DFT results

Compound & Space group & Case & Functional & Remark & Result \\
\hline
HfHgGa$_{2}$ & C2/m & - & DFT-PBEsol & - & DOS within ~0.4 eV of E$_{F}$ 0.337 states/eV per atom \\
Zr$_{7}$ScPb$_{8}$ & Cm & - & SCAN & - & DOS within ~0.4 eV of E$_{F}$ 0.425 states/eV per atom \\
V3Mn4Ga & Pmmm & Hg substituting for Ga, 1 in 4 & optPBE-vdW & doubtful: the result may owe much to the strain of another method's geometry & DOS within ~0.4 eV of E$_{F}$ 0.800 states/eV per atom; spin polarisation near the Fermi level -6.88 %; net spin magnetization integrated over the cell 12.63 μB; maximum atom-resolved spin moment 2.089 μB \\
Zr$_{3}$VIn$_{2}$C$_{2}$ & P3m1 & $\mathrm{P_{C}}$ center (next to 3 V and 3 Zr), substituted fraction x = 1/8 & SCAN+rVV10 & doubtful: the cells may be in different spin or electronic states, so their differences needn't come from the stated change & DOS within ~0.4 eV of E$_{F}$ 0.407 states/eV per atom; net spin magnetization integrated over the cell 2.279 μB \\
Chevrel-phase LaMo$_{6}$Se$_{8}$ & - & $\mathrm{P_{Se}}$ center (4-fold site), substituted fraction x = 1/16 & DFT-r2SCAN & - & DOS within ~0.4 eV of E$_{F}$ 0.354 states/eV per atom \\
WSe$_{6}$ICl$_{6}$ & P$\bar{1}$ & $\mathrm{Vac_{Se}}^{0}$ center (site 2 of 3), calculated in a cell of 28 atoms & rVV10 & - & DOS within ~0.4 eV of E$_{F}$ 0.586 states/eV per atom \\
4H-NbSe$_{2}$ & - & $\mathrm{P_{Se}}$ center (site 1 of 4), substituted fraction x = 1/24 & rev-vdW-DF2 & - & DOS within ~0.4 eV of E$_{F}$ 0.735 states/eV per atom \\
triclinic CuWO4 & P-1 & Ti substituting for Cu, 1 in 4 & HISS & not the ground state & DOS within ~0.4 eV of E$_{F}$ 0.000 states/eV per atom; net spin magnetization integrated over the cell 1 μB; maximum atom-resolved spin moment 0.829 μB \\
Pd$_{12}$Au$_{3}$Sb & P4/mmm & $\mathrm{Vac_{Au}}^{0}$ center (site 1 of 2), calculated in a cell of 32 atoms & DFT-PBEsol & - & DOS within ~0.4 eV of E$_{F}$ 1.051 states/eV per atom \\
ScTaRuIr & F$\bar{4}$3m & $\mathrm{Vac_{Sc}}^{0}$ center, calculated in a cell of 32 atoms & DFT-r2SCAN & - & DOS within ~0.4 eV of E$_{F}$ 0.733 states/eV per atom \\
Mo2ZnO4 & P-1 & - & HSEsol & - & DOS within ~0.4 eV of E$_{F}$ 0.140 states/eV per atom \\
MgScIrNi & F$\bar{4}$3m & - & DFT-PBEsol & - & DOS within ~0.4 eV of E$_{F}$ 0.423 states/eV per atom \\
Hf$_{2}$Ti$_{2}$VN$_{5}$ & R$\bar{3}$m & $\mathrm{Va_{N}}^{0}$ center (next to 3 Ti and 3 V), calculated in a cell of 40 atoms & DFT-PBEsol & - & DOS within ~0.4 eV of E$_{F}$ 0.435 states/eV per atom \\
TiNbCo$_{5}$Al & P4/mmm & - & DFT-PBEsol & - & DOS within ~0.4 eV of E$_{F}$ 0.618 states/eV per atom; spin polarisation near the Fermi level -19.73 %; maximum atom-resolved spin moment 0.488 μB \\
TaWMo$_{2}$ & Imm2 & $\mathrm{W_{Mo}}^{0}$ center (next to 2 Mo, 4 Ta and 2 W), calculated in a cell of 36 atoms & DFT-r2SCAN & - & DOS within ~0.4 eV of E$_{F}$ 0.433 states/eV per atom \\
Pt$_{3}$TeSe$_{4}$S & Cm & - & vdW-DF-C09 & - & DOS within ~0.4 eV of E$_{F}$ 0.237 states/eV per atom \\
Ca$_{3}$Ag$_{2}$Al$_{9}$ & C2/m & $\mathrm{Sn_{Al}}$ center (8-fold site), substituted fraction x = 1/18 & DFT-PBEsol & - & DOS within ~0.4 eV of E$_{F}$ 0.323 states/eV per atom \\
V2Mo2Al3 & R-3m & W substituting for Mo, 1 in 8 & r²SCAN+D3(BJ)+SOC & - & DOS within ~0.4 eV of E$_{F}$ 0.572 states/eV per atom \\
La3SnO3 & P-1 & - & DFT-HSE06 & doubtful & DOS within ~0.4 eV of E$_{F}$ 0.169 states/eV per atom \\
AuAg$_{2}$Sn & I$\bar{4}$m2 & $\mathrm{Cd_{Au}}$ center, substituted fraction x = 1/8 & r²SCAN+SOC & - & DOS within ~0.4 eV of E$_{F}$ 0.286 states/eV per atom \\
Mg$_{2}$Pt$_{6}$B & Fm$\bar{3}$m & $\mathrm{Cd_{Mg}}$ center, substituted fraction x = 1/8 & optPBE-vdW & - & DOS within ~0.4 eV of E$_{F}$ 0.498 states/eV per atom \\
La$_{2}$Ni$_{3}$IrGe$_{4}$ & P4mm & $\mathrm{Vac_{Ni}}^{0}$ center (4-fold site), calculated in a cell of 30 atoms & r²SCAN+rVV10 & - & DOS within ~0.4 eV of E$_{F}$ 0.594 states/eV per atom \\
MoP & P3m1 & $\mathrm{Mg_{Mo}}$ center, substituted fraction x = 1/18 & DFT-r2SCAN & - & DOS within ~0.4 eV of E$_{F}$ 0.377 states/eV per atom \\
Hf$_{3}$MoC$_{3}$N & Amm2 & - & DFT-r2SCAN & - & DOS within ~0.4 eV of E$_{F}$ 0.317 states/eV per atom \\
Au$_{2}$Zn$_{2}$Al & P2/c & $\mathrm{Al_{Zn}}^{0}$ center (12-fold site), calculated in a cell of 30 atoms & BEEF-vdW & - & DOS within ~0.4 eV of E$_{F}$ 0.291 states/eV per atom \\
BaCaGa$_{2}$Si$_{2}$ & P6$_{3}$/mmc & $\mathrm{Vac_{Si}}^{0}$ center, calculated in a cell of 36 atoms & rev-vdW-DF2 & - & DOS within ~0.4 eV of E$_{F}$ 0.432 states/eV per atom \\
Ni$_{6}$Ga$_{8}$Al & R$\bar{3}$ & $\mathrm{Ge_{Ga}}$ center (6-fold site), substituted fraction x = 1/16 & HLE17 & - & DOS within ~0.4 eV of E$_{F}$ 0.278 states/eV per atom \\
Ba$_{3}$SrRh$_{4}$Co$_{4}$Sn$_{8}$ & I4mm & - & DFT-r2SCAN & - & DOS within ~0.4 eV of E$_{F}$ 0.812 states/eV per atom; formation energy referenced to the P4/nmm phases of BaRhCoSn$_{2}$ and SrRhCoSn$_{2}$ 1.571 meV per atom \\
Mo$_{5}$Cr$_{4}$ & I4/mmm & $\mathrm{W_{Mo}}$ center (14-fold site), 10% W-doped & DFT-PBEsol & - & DOS within ~0.4 eV of E$_{F}$ 0.786 states/eV per atom \\
BaPtZn & P6$_{3}$/mmc & $\mathrm{Cd_{Zn}}$ center, substituted fraction x = 1/12 & r²SCAN+SOC & - & DOS within ~0.4 eV of E$_{F}$ 0.420 states/eV per atom \\
SrVCoP$_{2}$ & I$\bar{4}$m2 & $\mathrm{Mn_{Co}}$ center, substituted fraction x = 1/5 & DFT-PBEsol & - & DOS within ~0.4 eV of E$_{F}$ 0.826 states/eV per atom; spin polarisation near the Fermi level 4.90 %; net spin magnetization integrated over the cell 0.536 μB; maximum atom-resolved spin moment 1.574 μB \\
NiAl5 & I4/mcm & Sn substituting for Al (10-fold site), 1 in 40 & MS1 & - & DOS within ~0.4 eV of E$_{F}$ 0.270 states/eV per atom \\